Computed values

crystal, space group, system, functional, remark, result
In₂Te₅, "P1, no. 1", "C substitutional on In (C_{In}) (site 2 of 2), 1/8 substitution", r²SCAN+D3(BJ), doubtful, total magnetization of the cell 0.333 Bohr magnetons; largest atomic spin magnetic moment 0.049 Bohr magnetons
Cd₂HgS₃, "Cm, no. 8", "Cu substitutional on Cd (Cu_{Cd}) (site 4 of 4), 1/12 substitution", DFT-HSE06, doubtful, total magnetization of the cell 1 Bohr magnetons
SrCo₂GeN, "Cmcm, no. 63", "neutral Co antisite on the Ge site (Co_{Ge}), 30-atom simulation cell", HSEsol, "doubtful: the cells may be in different spin or electronic states, so their differences needn't come from the stated change", total magnetization of the cell 23.01 Bohr magnetons; largest atomic spin magnetic moment 2.191 Bohr magnetons
Ti3TaCoAl5, P4mm, "neutral Co-on-Ti antisite (site 3 of 3), 40-atom cell", DFT-r2SCAN, doubtful, total magnetization of the cell 4.6 Bohr magnetons
YSc₄InN₆, "Pm, no. 6", "neutral Sc monovacancy (V_{Sc}) (site 4 of 4), 24-atom simulation cell", OFR2, "doubtful: the moment doesn't fit the electron count, so bands are partly filled on this k-mesh", total magnetization of the cell 1.455 Bohr magnetons; largest atomic spin magnetic moment 0.335 Bohr magnetons
andalusite (Al₂SiO₅), -, "Bi substitutional on Si (Bi_{Si}), 1/4 substitution", DFT-PBEsol, doubtful, total magnetization of the cell 0.500 Bohr magnetons; largest atomic spin magnetic moment 0.104 Bohr magnetons
RbMgSb, "P4/nmm, no. 129", "neutral Mg monovacancy (V_{Mg}), 48-atom simulation cell", DFT-PBEsol, "doubtful: the moment doesn't fit the electron count, so bands are partly filled on this k-mesh", total magnetization of the cell 1 Bohr magnetons; largest atomic spin magnetic moment 0.092 Bohr magnetons
cubic perovskite SrFeO₃, -, "Ba substitutional on Sr (Ba_{Sr}), 1/7 substitution", DFT-HSE06, -, total magnetization of the cell 28 Bohr magnetons; largest atomic spin magnetic moment 3.683 Bohr magnetons
TiVO₄, "Pca2₁, no. 29", "Cr substitutional on vanadium (Cr_{V}), with 12.5% chromium", DFT-r2SCAN, -, total magnetization of the cell 9 Bohr magnetons; largest atomic spin magnetic moment 2.457 Bohr magnetons
Ga₂Al₂B₃As₇, "I4̄m2, no. 119", "S substitutional on As (S_{As}) (site 1 of 4), with 7.14% sulfur", r²SCAN+D3(BJ), -, total magnetization of the cell 0.962 Bohr magnetons; largest atomic spin magnetic moment 0.339 Bohr magnetons
SrCu4Sn, F-43m, "Fe substituting for Cu, 1 in 16", SCAN+rVV10, -, total magnetization of the cell 3 Bohr magnetons; largest atomic spin magnetic moment 2.875 Bohr magnetons
La2FeAlO6, I4/m, "Zn substituting for Fe, 1 in 4", TASK, not the ground state, total magnetization of the cell 14 Bohr magnetons; largest atomic spin magnetic moment 4.193 Bohr magnetons